{"formula": "amorphous In-Ga-Zn oxide (In:Ga:Zn = 2:1:3)", "case": "In atom (bonded to 5 O; 2.60 Å from the defect) at two interstitial H from a split H2 (charge 0; as one H on metal and a hydroxyl; the metals nearest to either H are Zn at 1.7 Å, Zn at 1.8 Å, Zn at 2.2 Å, In at 2.6 Å and In at 2.8 Å)", "xc": "DFT-r2SCAN", "remark": "not checked against measurements; a learned potential made the glass; with the core hole its sign may differ", "initial-state In 1s core-level binding energy shift relative to the In average in the defect-free film [eV]": 0.22, "ΔEB(In 1s, initial state) with respect to the same site in the defect-free cell [eV]": 0.35}
{"formula": "amorphous mixed oxide of indium, gallium and zinc in the atomic proportions 2:3:1", "case": "In atom (bonded to 5 O; 3.14 Å from the defect) at an O vacancy holding two H (charge 0; as two H on metals; the missing O was bonded to 2 In and 1 Ga; nearest metals Ga at 1.8 Å, In at 2.1 Å, In at 2.5 Å, Ga at 3.0 Å and Zn at 3.0 Å)", "xc": "DFT-r2SCAN", "remark": "not checked against measurements; a learned potential made the glass; with the core hole its sign may differ", "initial-state In 1s core-level binding energy shift relative to the In average in the defect-free film [eV]": 0.02, "ΔEB(In 1s, initial state) with respect to the same site in the defect-free cell [eV]": -0.16}
{"formula": "amorphous In-Zn mixed oxide with a molar In-to-Zn ratio of 1:1", "case": "In atom (neighbours O at 2.08, 2.08, 2.09 and 2.15 Å; nearest metal Zn at 3.27 Å; 1.75 Å from the defect) at an O vacancy (charge +2; the missing O was bonded to 4 In; nearest metals In at 1.7 Å, In at 2.5 Å, In at 2.7 Å, In at 2.7 Å and Zn at 3.5 Å)", "xc": "DFT-r2SCAN", "remark": "not checked against measurements; a learned potential made the glass; the structure isn't a minimum in HSE06; without the cell's charged background, about 0.2 eV higher per unit of positive charge; with the core hole its sign may differ", "initial-state In 1s core-level binding energy shift relative to the In average in the defect-free film [eV]": 0.55, "ΔEB(In 1s, initial state) with respect to the same site in the defect-free cell [eV]": 0.56}
{"formula": "amorphous In-Ga mixed oxide with a molar In-to-Ga ratio of 2:1", "case": "In atom (bonded to 6 O; 3.49 Å from the defect) at an O vacancy holding one H (charge +1; as H on metal; the missing O was bonded to 1 In and 2 Ga; nearest metals Ga at 1.8 Å, Ga at 2.0 Å, In at 2.6 Å, In at 3.3 Å and In at 3.3 Å)", "xc": "DFT-r2SCAN", "remark": "not checked against measurements; a learned potential made the glass; without the cell's charged background, about 0.2 eV higher per unit of positive charge; with the core hole its sign may differ", "initial-state In 1s core-level binding energy shift relative to the In average in the defect-free film [eV]": 0.07, "ΔEB(In 1s, initial state) with respect to the same site in the defect-free cell [eV]": 0.18}
{"formula": "amorphous In-Zn oxide (In:Zn = 2:1)", "case": "In atom (bonded to 5 O; 3.58 Å from the defect) at an O vacancy holding one H (charge +1; as H on metal; the missing O was bonded to 3 In; nearest metals In at 2.0 Å, In at 2.3 Å, In at 3.4 Å, In at 3.6 Å and In at 3.8 Å)", "xc": "DFT-r2SCAN", "remark": "not checked against measurements; a learned potential made the glass; without the cell's charged background, about 0.2 eV higher per unit of positive charge; with the core hole its sign may differ", "initial-state In 1s core-level binding energy shift relative to the In average in the defect-free film [eV]": -0.31, "ΔEB(In 1s, initial state) with respect to the same site in the defect-free cell [eV]": -0.05}
{"formula": "amorphous In-Zn mixed oxide with a molar In-to-Zn ratio of 1:3", "case": "In atom (bonded to 5 O; 3.70 Å from the defect) at an O vacancy with one H 3.5 Å away (charge -1; as H on metal; the missing O was bonded to 1 In and 3 Zn; the metals nearest to the vacant site are Zn at 1.5 Å, Zn at 2.0 Å, Zn at 2.1 Å, In at 2.1 Å and In at 3.5 Å)", "xc": "DFT-r2SCAN", "remark": "not checked against measurements; a learned potential made the glass; it may ionize in a larger cell; metals trap two of the electrons, and in HSE06 such forms are almost never as stable as charge +1; without the cell's charged background, about 0.2 eV higher per unit of positive charge; with the core hole its sign may differ", "initial-state In 1s core-level binding energy shift relative to the In average in the defect-free film [eV]": 0.28, "ΔEB(In 1s, initial state) with respect to the same site in the defect-free cell [eV]": -0.15}
{"formula": "amorphous mixed oxide of indium, gallium and zinc in the atomic proportions 3:2:1", "case": "In atom (bonded to 5 O; 3.14 Å from the defect) at interstitial H (charge +1; as a hydroxyl; nearest metals Ga at 2.5 Å, In at 2.7 Å, Zn at 2.8 Å, Ga at 3.1 Å and In at 3.1 Å)", "xc": "DFT-r2SCAN", "remark": "not checked against measurements; a learned potential made the glass; includes a lasting rearrangement of the glass; without the cell's charged background, about 0.2 eV higher per unit of positive charge; with the core hole its sign may differ", "initial-state In 1s core-level binding energy shift relative to the In average in the defect-free film [eV]": 0.35, "ΔEB(In 1s, initial state) with respect to the same site in the defect-free cell [eV]": 0.10}
{"formula": "amorphous mixed oxide of indium, gallium and zinc in the atomic proportions 2:1:1", "case": "In atom (bonded to 5 O; 3.98 Å from the defect) at an O vacancy holding one H (charge -1; as H on metal; the missing O was bonded to 1 In, 2 Ga and 1 Zn; nearest metals Ga at 1.6 Å, Ga at 1.6 Å, Zn at 2.1 Å, In at 2.1 Å and In at 3.7 Å)", "xc": "DFT-r2SCAN", "remark": "not checked against measurements; a learned potential made the glass; it may ionize in a larger cell; metals trap two of the electrons, and in HSE06 such forms are almost never as stable as charge +1; without the cell's charged background, about 0.2 eV higher per unit of positive charge; with the core hole its sign may differ", "initial-state In 1s core-level binding energy shift relative to the In average in the defect-free film [eV]": -0.34, "ΔEB(In 1s, initial state) with respect to the same site in the defect-free cell [eV]": -0.03}
{"formula": "amorphous mixed oxide of indium, gallium and zinc in the atomic proportions 10:1:1", "case": "In atom (bonded to 6 O; 3.23 Å from the defect) at an O vacancy with one H 3.6 Å away (charge -1; as H on metal; the missing O was bonded to 3 In and 1 Zn; the metals nearest to the vacant site are In at 1.7 Å, In at 2.0 Å, In at 2.3 Å, In at 3.5 Å and In at 3.9 Å)", "xc": "DFT-r2SCAN", "remark": "not checked against measurements; a learned potential made the glass; it may ionize in a larger cell; metals trap two of the electrons, and in HSE06 such forms are almost never as stable as charge +1; without the cell's charged background, about 0.2 eV higher per unit of positive charge; with the core hole its sign may differ", "initial-state In 1s core-level binding energy shift relative to the In average in the defect-free film [eV]": -0.19, "ΔEB(In 1s, initial state) with respect to the same site in the defect-free cell [eV]": -0.02}
{"formula": "amorphous mixed oxide of indium, gallium and zinc in the atomic proportions 5:1:6", "case": "In atom (bonded to 5 O and 1 H; to 5 O without the defect; 2.03 Å from the defect) at interstitial H (charge -1; as H on metal; nearest metals Zn at 1.6 Å, In at 2.0 Å, Zn at 2.4 Å, Zn at 2.6 Å and Zn at 3.2 Å)", "xc": "DFT-r2SCAN", "remark": "not checked against measurements; a learned potential made the glass; usually not the lowest form at this charge; includes a lasting rearrangement of the glass; without the cell's charged background, about 0.2 eV higher per unit of positive charge; with the core hole its sign may differ", "initial-state In 1s core-level binding energy shift relative to the In average in the defect-free film [eV]": -0.04, "ΔEB(In 1s, initial state) with respect to the same site in the defect-free cell [eV]": -0.21}
{"formula": "amorphous In-Ga oxide (In:Ga = 3:1)", "case": "In atom (bonded to 6 O; 3.62 Å from the defect) at interstitial H (charge +1; as a hydroxyl; nearest metals In at 2.5 Å, In at 2.7 Å, In at 2.9 Å, In at 3.0 Å and In at 3.1 Å)", "xc": "DFT-r2SCAN", "remark": "not checked against measurements; a learned potential made the glass; without the cell's charged background, about 0.2 eV higher per unit of positive charge; with the core hole its sign may differ", "initial-state In 1s core-level binding energy shift relative to the In average in the defect-free film [eV]": 0.11, "ΔEB(In 1s, initial state) with respect to the same site in the defect-free cell [eV]": 0.06}
{"formula": "amorphous mixed oxide of indium, gallium and zinc in the atomic proportions 1:4:1", "case": "In atom (bonded to 5 O; 3.60 Å from the defect) at an O vacancy (charge +2; the missing O was bonded to 3 Ga; nearest metals Ga at 1.7 Å, Ga at 2.3 Å, Ga at 2.3 Å, Ga at 3.4 Å and Ga at 3.6 Å)", "xc": "DFT-r2SCAN", "remark": "not checked against measurements; a learned potential made the glass; without the cell's charged background, about 0.2 eV higher per unit of positive charge; with the core hole its sign may differ", "initial-state In 1s core-level binding energy shift relative to the In average in the defect-free film [eV]": 0.10, "ΔEB(In 1s, initial state) with respect to the same site in the defect-free cell [eV]": 0.24}
{"formula": "amorphous mixed oxide of indium, gallium and zinc in the atomic proportions 2:1:2", "case": "In atom (bonded to 5 O; to 4 O without the defect; 2.67 Å from the defect) at two interstitial H from a split H2 (charge 0; as one H on metal and a hydroxyl; the metals nearest to either H are Zn at 1.6 Å, In at 2.7 Å, In at 2.8 Å, Zn at 2.8 Å and In at 3.1 Å)", "xc": "DFT-r2SCAN", "remark": "not checked against measurements; a learned potential made the glass; with the core hole its sign may differ", "initial-state In 1s core-level binding energy shift relative to the In average in the defect-free film [eV]": 0.01, "ΔEB(In 1s, initial state) with respect to the same site in the defect-free cell [eV]": 0.34}
{"formula": "amorphous In-Zn mixed oxide with a molar In-to-Zn ratio of 5:1", "case": "In atom (bonded to 5 O; to 6 O without the defect; 2.40 Å from the defect) at an O vacancy (charge 0; the missing O was bonded to 3 In and 1 Zn; nearest metals In at 2.1 Å, Zn at 2.1 Å, In at 2.1 Å, In at 2.4 Å and In at 3.8 Å)", "xc": "DFT-r2SCAN", "remark": "not checked against measurements; a learned potential made the glass; it may ionize in a larger cell; with the core hole its sign may differ", "initial-state In 1s core-level binding energy shift relative to the In average in the defect-free film [eV]": 0.38, "ΔEB(In 1s, initial state) with respect to the same site in the defect-free cell [eV]": 0.32}
{"formula": "amorphous In-Ga-Zn oxide (In:Ga:Zn = 3:1:2)", "case": "In atom (bonded to 6 O; 3.62 Å from the defect) (the lower in shift of 2 such) at interstitial H (charge -1; as H on metal; nearest metals Ga at 1.7 Å, In at 1.9 Å, In at 2.3 Å, Zn at 3.2 Å and Ga at 3.5 Å)", "xc": "DFT-r2SCAN", "remark": "not checked against measurements; a learned potential made the glass; usually not the lowest form at this charge; without the cell's charged background, about 0.2 eV higher per unit of positive charge; with the core hole its sign may differ", "initial-state In 1s core-level binding energy shift relative to the In average in the defect-free film [eV]": -0.31, "ΔEB(In 1s, initial state) with respect to the same site in the defect-free cell [eV]": -0.22}
{"formula": "amorphous In-Ga mixed oxide with a molar In-to-Ga ratio of 1:1", "case": "In atom (bonded to 5 O; 3.78 Å from the defect) at an O vacancy (charge +2; the missing O was bonded to 2 In and 2 Ga; nearest metals Ga at 2.0 Å, Ga at 2.1 Å, In at 2.4 Å, In at 2.5 Å and Ga at 3.2 Å)", "xc": "DFT-r2SCAN", "remark": "not checked against measurements; a learned potential made the glass; without the cell's charged background, about 0.2 eV higher per unit of positive charge; with the core hole its sign may differ", "initial-state In 1s core-level binding energy shift relative to the In average in the defect-free film [eV]": -0.07, "ΔEB(In 1s, initial state) with respect to the same site in the defect-free cell [eV]": 0.07}
{"formula": "amorphous In-Ga-Zn oxide (In:Ga:Zn = 3:1:1)", "case": "In atom (bonded to 5 O; 3.59 Å from the defect) at an O vacancy holding one H (charge -1; as H on metal; the missing O was bonded to 2 In and 2 Zn; nearest metals Zn at 1.7 Å, In at 1.9 Å, Zn at 2.2 Å, In at 2.4 Å and Zn at 3.3 Å)", "xc": "DFT-r2SCAN", "remark": "not checked against measurements; a learned potential made the glass; it may ionize in a larger cell; metals trap two of the electrons, and in HSE06 such forms are almost never as stable as charge +1; without the cell's charged background, about 0.2 eV higher per unit of positive charge; with the core hole its sign may differ", "initial-state In 1s core-level binding energy shift relative to the In average in the defect-free film [eV]": 0.10, "ΔEB(In 1s, initial state) with respect to the same site in the defect-free cell [eV]": -0.09}
{"formula": "amorphous mixed oxide of indium, gallium and zinc in the atomic proportions 2:2:1", "case": "In atom (bonded to 5 O; 3.20 Å from the defect) at interstitial H (charge +1; as a hydroxyl; nearest metals In at 2.7 Å, Zn at 2.9 Å, In at 3.0 Å, Zn at 3.0 Å and In at 3.0 Å)", "xc": "DFT-r2SCAN", "remark": "not checked against measurements; a learned potential made the glass; includes a lasting rearrangement of the glass; without the cell's charged background, about 0.2 eV higher per unit of positive charge; with the core hole its sign may differ", "initial-state In 1s core-level binding energy shift relative to the In average in the defect-free film [eV]": -0.19, "ΔEB(In 1s, initial state) with respect to the same site in the defect-free cell [eV]": -0.09}
{"formula": "amorphous In-Ga-Zn oxide (In:Ga:Zn = 4:2:3)", "case": "In atom (with a share of the trapped electrons; neighbours O at 2.12, 2.15 and 2.26 Å; nearest metal Zn at 2.80 Å; 1.91 Å from the defect) at an O vacancy (charge 0; the missing O was bonded to 2 In and 2 Zn; nearest metals Zn at 1.8 Å, In at 1.9 Å, Zn at 2.1 Å, In at 2.4 Å and Ga at 3.4 Å)", "xc": "DFT-r2SCAN", "remark": "not checked against measurements; a learned potential made the glass; with the core hole its sign may differ", "initial-state In 1s core-level binding energy shift relative to the In average in the defect-free film [eV]": 0.35, "ΔEB(In 1s, initial state) with respect to the same site in the defect-free cell [eV]": 0.27}
{"formula": "amorphous mixed oxide of indium, gallium and zinc in the atomic proportions 4:1:1", "case": "In atom (bonded to 6 O; 2.92 Å from the defect) at two interstitial H from a split H2 (charge 0; as one H on metal and a hydroxyl; the metals nearest to either H are In at 1.8 Å, In at 2.6 Å, In at 2.6 Å, In at 2.6 Å and In at 2.7 Å)", "xc": "DFT-r2SCAN", "remark": "not checked against measurements; a learned potential made the glass; with the core hole its sign may differ", "initial-state In 1s core-level binding energy shift relative to the In average in the defect-free film [eV]": -0.10, "ΔEB(In 1s, initial state) with respect to the same site in the defect-free cell [eV]": 0.01}
{"formula": "amorphous-phase In2O3", "case": "In atom (bonded to 6 O; 2.88 Å from the defect) at interstitial H (charge -1; as a hydroxyl; nearest metals In at 2.6 Å, In at 2.7 Å, In at 2.7 Å, In at 2.8 Å and In at 2.9 Å)", "xc": "DFT-r2SCAN", "remark": "not checked against measurements; a learned potential made the glass; it may ionize in a larger cell; metals trap two of the electrons, and in HSE06 such forms are almost never as stable as charge +1; includes a lasting rearrangement of the glass; without the cell's charged background, about 0.2 eV higher per unit of positive charge; with the core hole its sign may differ", "initial-state In 1s core-level binding energy shift relative to the In average in the defect-free film [eV]": -0.28, "ΔEB(In 1s, initial state) with respect to the same site in the defect-free cell [eV]": -0.21}
{"formula": "amorphous In-Zn mixed oxide with a molar In-to-Zn ratio of 1:2", "case": "In atom (bonded to 6 O; 3.70 Å from the defect) at interstitial H (charge +1; as a hydroxyl; nearest metals In at 2.5 Å, In at 2.5 Å, In at 2.6 Å, In at 2.7 Å and In at 3.5 Å)", "xc": "DFT-r2SCAN", "remark": "not checked against measurements; a learned potential made the glass; includes a lasting rearrangement of the glass; without the cell's charged background, about 0.2 eV higher per unit of positive charge; with the core hole its sign may differ", "initial-state In 1s core-level binding energy shift relative to the In average in the defect-free film [eV]": -0.07, "ΔEB(In 1s, initial state) with respect to the same site in the defect-free cell [eV]": 0.12}
{"formula": "InGaZnO4 in a low-density amorphous state at 4.75 g/cm³", "case": "In atom (bonded to 5 O; 3.85 Å from the defect) at an O vacancy with one H 4.1 Å away (charge +1; as H on metal; the missing O was bonded to 2 Ga and 1 Zn; the metals nearest to the vacant site are Zn at 2.0 Å, Ga at 2.5 Å, Ga at 3.3 Å, In at 3.6 Å and In at 3.7 Å)", "xc": "DFT-r2SCAN", "remark": "not checked against measurements; a learned potential made the glass; includes a lasting rearrangement of the glass; without the cell's charged background, about 0.2 eV higher per unit of positive charge; with the core hole its sign may differ", "initial-state In 1s core-level binding energy shift relative to the In average in the defect-free film [eV]": 0.60, "ΔEB(In 1s, initial state) with respect to the same site in the defect-free cell [eV]": 0.26}
{"formula": "amorphous mixed oxide of indium, gallium and zinc in the atomic proportions 5:1:3", "case": "In atom (bonded to 5 O; 2.22 Å from the defect) at an O vacancy holding one H (charge +1; as H on metal; the missing O was bonded to 2 In and 2 Zn; nearest metals Zn at 1.9 Å, Zn at 2.0 Å, In at 2.2 Å, In at 2.4 Å and Ga at 3.3 Å)", "xc": "DFT-r2SCAN", "remark": "not checked against measurements; a learned potential made the glass; without the cell's charged background, about 0.2 eV higher per unit of positive charge; with the core hole its sign may differ", "initial-state In 1s core-level binding energy shift relative to the In average in the defect-free film [eV]": 0.48, "ΔEB(In 1s, initial state) with respect to the same site in the defect-free cell [eV]": 0.17}
{"formula": "amorphous In-Zn mixed oxide with a molar In-to-Zn ratio of 1:5", "case": "In atom (with a share of the trapped electrons; neighbours O at 2.05, 2.11 and 2.18 Å; nearest metal Zn at 2.73 Å; 1.8 Å from the defect) at an O vacancy (charge 0; the missing O was bonded to 1 In and 3 Zn; nearest metals Zn at 1.7 Å, In at 1.8 Å, Zn at 2.1 Å, Zn at 2.2 Å and Zn at 3.2 Å)", "xc": "DFT-r2SCAN", "remark": "not checked against measurements; a learned potential made the glass; includes a lasting rearrangement of the glass; with the core hole its sign may differ", "initial-state In 1s core-level binding energy shift relative to the In average in the defect-free film [eV]": 0.62, "ΔEB(In 1s, initial state) with respect to the same site in the defect-free cell [eV]": 0.41}
{"formula": "amorphous In-Ga-Zn oxide (In:Ga:Zn = 1:1:2)", "case": "In atom (bonded to 4 O; to 5 O without the defect; 2.28 Å from the defect) at an O vacancy (charge +2; the missing O was bonded to 2 In and 1 Ga; nearest metals In at 2.3 Å, In at 2.3 Å, Ga at 3.2 Å, Ga at 3.3 Å and Ga at 3.3 Å)", "xc": "DFT-r2SCAN", "remark": "not checked against measurements; a learned potential made the glass; includes a lasting rearrangement of the glass; without the cell's charged background, about 0.2 eV higher per unit of positive charge; with the core hole its sign may differ", "initial-state In 1s core-level binding energy shift relative to the In average in the defect-free film [eV]": 0.27, "ΔEB(In 1s, initial state) with respect to the same site in the defect-free cell [eV]": 0.18}